Calculations on BaYCu2Ga2 (P-3m1) with r2SCAN yield a density of states within about 0.2 eV of the Fermi energy of 0.615 states/eV per atom.